Simulation summary

[rev-vdW-DF2] β-Si₃N₄(0001) functionalized with NH₂ at 6.0/nm² and NH at 6.0/nm², band of the rock of NH2 bonded to Si (mixed with the bend of NH bonded to two Si; 7 modes per cell) at the reacting site before the step N-MoF5* + N2H4 → N-MoF4(NHNH2)* + HF (earlier: MoF6 binds at N-H and loses F as HF; one surface proton had also moved), A_cell = 1.5 nm² (remark: not checked against measurements; less sure, as it couples to atoms that were held): IR intensity per cell with the field normal to the surface = 6.9 km/mol
[r2SCAN+rVV10] GeSe₂ (amorphous), reaction Se-Se + HF → Se-F + H-Se of one molecule with one Se-Se bond, at one 2.31 Å bond picked as typical, with the attacked Se bonded to 1 Se and 1 Ge, and the leaving Se to 1 Se and 1 Ge at an angle of 100° to the bond, at the transition state (remark: a learned potential made the glass; the attacked bond doesn't fully break): attacked-Se Bader charge = 0.26 e, QTAIM charge of the leaving Se atom = 0.07 e, AIM charge on the fluorine atom from the reactant molecule = -0.69 e, net Bader charge on the transferring H = 0.12 e
[r2SCAN+rVV10] H/Si₀.₅Ge₀.₅(100)-(2×1) with two H per dimer (one on each atom), band of the antisymmetric Hf-Cl stretch of Cl bonded to Hf (2 modes per cell) at the reacting site after the step Si-H* + HfCl4 → Si-HfCl3* + HCl, A_cell = 1.2 nm² (remark: not checked against measurements; this method's intensities are noisy on Si and Ge, and weak ones by twofold or more; one random arrangement of the alloy; the product may have lower forms): IR intensity per cell with the field normal to the surface = 2.4 km/mol
[PBEsol on r2SCAN geometries] single interstitial Al atom in a-WO₃, E_F = (E_VBM + E_CBM)/2 (remark: not checked against measurements; a learned potential made the glass): lowest-energy charge state = 3 e
[PBEsol (partly with r2SCAN force constants) + T-matrix and Boltzmann transport] 4H-SiC [P63mc], Ir on Si's site, 4H polytype, hexagonal (h) Si site, charge +1, no free-carrier scattering, 1e20 defects/cm³ (remark: the same calculation in r2SCAN missed its lab check on dopants that give free carriers; the defect's scattering is probably a little low; from a small supercell, whose images affect the defect strongly; the force constants are rough): in-plane (⊥ c) lattice thermal conductivity at 300 K = 137 W/m·K, lattice thermal conductivity along the c axis at 300 K = 121 W/m·K
[PBE0-D3(BJ)/SMD//B3LYP-D4 with no outer waters and a literature proton hydration energy] the aqueous equilibrium [SiO(OH)3]⁻ ⇌ [SiO2(OH)2]²⁻ + H⁺ (remark: the same calculation in ωB97M-V/SMD missed its lab check; the method's mean absolute error on like measurements is 4.1 log units): acid ionization constant (pK_a) at 25 °C = 25.1
[transition-state theory on r2SCAN+rVV10] amorphous SiO2 with 4.1 OH per nm², reaction O-[C3H9Si]* + Hf(MeCp)2Me(OMe) → O-Hf(MeCp)2(OMe)* + [C3H9Si]Me (Hf(MeCp)2Me(OMe) = methoxo(methyl)bis(methylcyclopentadienyl)hafnium) at a full inhibitor layer of (dimethylamino)trimethylsilane (bound by SiMe3(NMe2) + H* → SiC3H9* + C2H7N; 2.8 per nm²), 1.45 nm² cell, gas at 10 Pa (remark: not checked against measurements; from a constrained structure, not a true saddle; one patch of a glass that a learned potential made; the final products' energy is unknown; the slab has a lower form; with estimated vibrations): log10 of net reaction events per site per second at 150 °C, disregarding competing reactions = -40.8, log10 of net reaction events per site per second at 250 °C, disregarding competing reactions = -33.7, log10 of net reaction events per site per second at 350 °C, disregarding competing reactions = -28.9
[ωB97M-V/C-PCM//B3LYP-D4] H₂PO₄⁻-assisted reaction Si(OSiH₃)(OH)₂-OSiH₃ + H2O (aq, Si-O cleavage, SiO₂ cluster model), associative attack at 1 molar etchant, with 3 more water molecules included explicitly (remark: this method missed its lab check; in ωB97M-V/SMD it lies below a neighboring minimum, so is no barrier from that side): G(TS2) − G(separated reactants) for H transfer at 25 °C = 47.7 kJ/mol
[LAK on r2SCAN geometries] a-In–Ga–Zn–O with cation ratio In:Ga:Zn = 5:1:6, Ga atom (bonded to 4 O; 2.54 Å from the defect) at an O vacancy (charge +2; the missing O was bonded to 2 In and 1 Ga; nearest metals In at 2.2 Å, Ga at 2.5 Å, Zn at 3.2 Å, Zn at 3.3 Å and In at 3.3 Å) (remark: such values missed their lab check; a learned potential made the glass; includes a lasting rearrangement of the glass): ⁷¹Ga quadrupolar coupling constant C_Q = 25.3 MHz
[rev-vdW-DF2] the reaction HCl* → Cl* + H* on Al-terminated γ-TiAl(110) (remark: this method missed its lab check): barrier height from the adsorbed reactant to the transition state = 0.07 eV, TS energy vs. gas-phase reactant = -0.19 eV
[r2SCAN ΔSCF on r2SCAN+rVV10 geometries] amorphous InGaZnO4 with 6.9 OH per nm², F atom (bonded to Ga of the surface; accepting an H bond from O) of reacted F2 (split into F (on Ga and Zn) and F (on Ga)), coverage 0.86 per nm² (remark: its lab check passed, but had no case like this; one small patch, and a learned potential made the glass; the surface is metastable, as it has a lower form; other products may be lower): F 1s binding energy (referenced to the vacuum level of the adsorbate-free surface, calibrated to one measured line) = 688.86 eV
[transition-state theory on optB88-vdW//r2SCAN+rVV10 (no better than guessing on published processes)] clean W(110) compared with amorphous SiO₂ with an OH density of 4.1 nm⁻², initial uptake of HfI4 with no inhibitor, precursor partial pressure 10 Pa (remark: r2SCAN+rVV10 missed its lab check on sticking probabilities; first steps on ideal surfaces, not a film's selectivity; one patch of a glass that a learned potential made; the reference surface relaxed to a lower form; the slab has a lower form; this approach missed its lab check on selectivity; uptake on W(110) may be too high): orders of magnitude by which uptake on W(110) is faster than on SiO₂ at 150 °C = 0.0, orders of magnitude by which uptake on W(110) is faster than on SiO₂ at 250 °C = 0.0, orders of magnitude by which uptake on W(110) is faster than on SiO₂ at 350 °C = 0.0
[rev-vdW-DF2//r2SCAN+rVV10] tBuCOOH adsorbed on hydroxylated monoclinic HfO2(-111), with 2.3 terminal OH and 2.3 bridging OH per nm², 0.76 intact molecules per nm² (remark: not checked against measurements; at best metastable, as a reacted form is lower in r2SCAN+rVV10): adsorbate binding energy E_b (more negative = stronger binding) = -1.51 eV
[PBE0-D3(BJ) on r2SCAN+rVV10 geometries] amorphous SiOCN with 11% H (modelled as Si40O40N18C10H14), reaction Si-N + HCl → Si-Cl + H-N of one molecule with one Si-N bond, mean over 3 typical bonds (remark: the same calculation in r2SCAN+rVV10 missed its lab check on reaction energies; the glass is a bond-switching model; many such bonds gave no path; at some sites the attacked bond doesn't fully break): net reaction energy E_rxn (reference: molecule in vacuum and empty glass matrix, negative values favorable) = 0.91 eV
[a collision-limit estimate on CCSD(T)//PBE0-D3(BJ)] gas-phase reaction ZnCl(acac) → ZnCl + acac, acac: acetylacetonato (remark: not checked against measurements): upper bound on log10(k∞/s⁻¹) at 200 °C = -26.8, upper bound on log10(k∞/s⁻¹) at 300 °C = -18.7, upper bound on log10(k∞/s⁻¹) at 400 °C = -13.0
[transition-state theory on optB88-vdW//r2SCAN+rVV10] O-terminated TiN(111) with 1 ML O on the sites of the next N layer and H on 1/3 of the O atoms, tetrakis(dimethylamido)hafnium adsorbed on a full inhibitor layer of trimethoxy(propyl)silane (bound by Si(nPr)(OMe)3 + H* → SiC5H13O2* + CH4O; 1.8 per nm²), less one molecule per cell,, slab cell with a surface area of 1.62 nm² (remark: not checked against measurements; with estimated vibrations): Arrhenius E_a for molecular desorption at 250 °C = 1.19 eV, log10 k_des (k_des in s⁻¹) for desorption of the intact molecule at 150 °C = 4.9, log10 k_des (k_des in s⁻¹) for desorption of the intact molecule at 250 °C = 7.6, log10 k_des (k_des in s⁻¹) for desorption of the intact molecule at 350 °C = 9.4